Calculated properties

Ba3Sn2O5S2 (I4/mmm) / HSE06 / computed least direct gap 1.58 eV